## Sc3InSe (space group P2_1/m)
r²SCAN results
Sc 3d orbital occupancy per atom: 1.9
mean energy of the filled scandium 3d states measured from the Fermi level: -1.64 eV
In 5s orbital occupancy per atom: 1.2
mean energy of the filled indium 5s states measured from the Fermi level: -5.79 eV
In 5p orbital occupancy per atom: 2.6
mean energy of the filled indium 5p states measured from the Fermi level: -2.07 eV

## YbNi2Ge (space group P6_3/mmc)
r²SCAN results
mean Yb Bader volume: 16.4 Å^3
mean Ni Bader volume: 15.3 Å^3
mean Ge Bader volume: 18.7 Å^3

## Na5V3F14 (space group Cccm)
r2SCAN+U results
net spin moment: 0.00 μB/atom
measured: Na5V3F14 (chiolite): saturation moment per atom 0.0882 μB (4.2 K)

## Pd2Cu2Au7 (space group Immm)
r²SCAN results
N(EF) with SOC: 0.32 per eV per atom

## NdRu2Ge2 (space group I4/mmm)
r²SCAN results
atomic volume: 18.3 Å³ per atom

## La4Zn3Sb8 (space group I-42m)
r2SCAN+rVV10 results
plasma frequency: 4.17 eV
square root of the mean-square Fermi velocity: 9.36 ×10⁵ m/s
λ × ρ0: 28.2 ×10⁻¹⁶ Ω m²
ωp,min: 1.46 eV
Drude plasma energy (maximum over directions): 5.00 eV
best-axis ρλ: 20.0 ×10⁻¹⁶ Ω m²

## MoPdAu (space group I4mm)
r²SCAN results
plasma frequency: 6.17 eV
square root of the mean-square Fermi velocity: 5.93 ×10⁵ m/s
λ × ρ0: 8.15 ×10⁻¹⁶ Ω m²
ωp,min: 5.64 eV
Drude plasma energy (maximum over directions): 6.42 eV
best-axis ρλ: 7.45 ×10⁻¹⁶ Ω m²

## ScTi4Te8 (space group R-3m)
r2SCAN+rVV10 results
Sc 3d orbital occupancy per atom: 1.8
mean energy of the filled scandium 3d states measured from the Fermi level: -3.14 eV
Ti 3d orbital occupancy per atom: 2.8
mean energy of the filled titanium 3d states measured from the Fermi level: -2.23 eV
Te 5s orbital occupancy per atom: 1.8
mean energy of the filled tellurium 5s states measured from the Fermi level: -11.50 eV

## AcHBrCl (space group R3m)
r2SCAN+rVV10 results
DOS effective mass md* of the conduction band: 0.83 m_e
NC (300 K): 1.9e+19 cm⁻³
energy distance from the lowest conduction band to the next: 0.46 eV
effective mass of a hole (m*h): 3.0 m_e
hole DOS effective mass: 9.9 m_e
effective DOS Nv (T = 300 K): 7.8e+20 cm⁻³

## V4Cr5Al (space group P4/mmm)
r²SCAN results
V 3d orbital occupancy per atom: 3.9
mean energy of the filled vanadium 3d states measured from the Fermi level: -1.51 eV
Cr 3d orbital occupancy per atom: 5.2
mean energy of the filled chromium 3d states measured from the Fermi level: -1.64 eV
Al 3p orbital occupancy per atom: 2.4
mean energy of the filled aluminum 3p states measured from the Fermi level: -3.10 eV

## Sc3RhZn3Ge2 (space group P-62m)
r²SCAN results
principal EFG component Vzz at the Sc site: 1.17 ×10²¹ V/m²
asymmetry parameter of the electric field gradient at Sc: 0.09
absolute value of eQV_zz/h at the scandium nucleus: 6.22 MHz
highest ν_NQR(Sc): 1.33 MHz
principal EFG component Vzz at the Rh site: 1.41 ×10²¹ V/m²
asymmetry parameter of the electric field gradient at Rh: 0.00

## RaCl2·H2O (space group Pnma)
r²SCAN results
energy above hull (E_hull): 4 meV/atom
atomization energy per atom: 3.90 eV per atom
mass density: 4.31 g/cm3
E_form (SOC): -1.969 eV per atom

## MgNbNi6 (space group P4/mmm)
r²SCAN results
formation enthalpy: -0.20 eV per atom

## Pd4Cu2Au3 (space group C2/m)
r²SCAN results
abs. cross section per particle volume (small sphere in water, 400–700 nm): 20 μm²/μm³
abs. cross section per particle volume (small sphere in water, 700–1350 nm): 4.4 μm²/μm³

## Sr2Pt6AlP (space group R-3m)
r²SCAN results
distance between the nearest platinum and phosphorus atoms: 2.34 angstrom
distance between the nearest platinum and aluminum atoms: 2.49 angstrom
distance between the nearest strontium and platinum atoms: 3.28 angstrom

## CaY2Sn9 (space group P4/mmm)
r²SCAN results
atomic volume: 26.1 Å³ per atom

## SrAg2TiF8 (space group P2/m)
r²SCAN results
formation enthalpy: -2.95 eV per atom

## Ca2LaZn6 (space group P6/mmm)
r²SCAN results
atomic volume: 22.2 Å³ per atom

## CsRbOsF6 (space group P312)
r²SCAN results
atomic volume: 23.3 Å³ per atom

## KBaPO4 (space group Pnma)
r²SCAN results
mean K Bader volume: 18.7 Å^3
mean Ba Bader volume: 23.2 Å^3
mean P Bader volume: 2.8 Å^3
mean O Bader volume: 16.1 Å^3

## Ca2YW2O8(AsO4) (space group I4_1/a)
GW (G₀W₀@r2SCAN) results
quasiparticle weight at the valence band maximum: 0.77
QP weight at the CBM: 0.81
computed Eg^SOC: 6.28 eV

## Sr2Pd3Al5 (space group Ibam)
r²SCAN results
⟨q_Bader⟩(Sr): 1.34 e
⟨q_Bader⟩(Pd): -2.25 e
⟨q_Bader⟩(Al): 0.81 e

## Li3Cd2PtO6 (space group C2/m)
r²SCAN results
mean Li Bader volume: 3.2 Å^3
mean Cd Bader volume: 14.2 Å^3
mean Pt Bader volume: 11.6 Å^3
mean O Bader volume: 13.6 Å^3

## La5AgTi2O7S5 (space group Pnma)
HSE results
computed direct band gap: 2.74 eV
computed Eg^SOC: 2.70 eV
measured: band gap 2.2 eV

## Sr2AgSn8 (space group P4/mmm)
r²SCAN results
remark: metallic, and in good metals electrons carry most of the heat
K/G: 3.07
longitudinal sound velocity: 3.16 km/s
transverse sound velocity: 1.51 km/s
mean acoustic wave velocity: 1.69 km/s
Debye temperature θD: 166 K
amorphous limit of the lattice thermal conductivity: 0.37 W/(m K)

## Sr2ScO3Cl (space group P4/nmm)
r2SCAN shifted to the HSE06 gap results
n⊥c (λ = 589 nm): 1.88
c-axis refractive index at 589 nm: 1.90

## Ag3Sc3AlSe8 (space group R-3m)
r²SCAN results
computed energy band gap: 0.00 eV

## HfP2 (space group Pnma)
r²SCAN results
remark: metallic, and in good metals electrons carry most of the heat
K/G: 1.45
longitudinal sound velocity: 5.68 km/s
transverse sound velocity: 3.40 km/s
mean acoustic wave velocity: 3.77 km/s
Debye temperature θD: 441 K
amorphous limit of the lattice thermal conductivity: 1.1 W/(m K)

## Cs2Te2 (space group P-62m)
r2SCAN+rVV10 results
atomic volume: 52.4 Å³ per atom

## Sc6NiAl2 (space group P-62m)
r²SCAN results
atomic volume: 21.0 Å³ per atom

## Na2In2SiS6 (space group Cc)
r²SCAN results
stiffness matrix element C46: 0.4 GPa

## Cr2Se2BrCl (space group Pmm2)
r2SCAN+rVV10 results
electron effective mass along [010]: 0.21 m_e
electron mass parallel to the a-axis: 8.2 m_e
electron effective mass along c: 12 m_e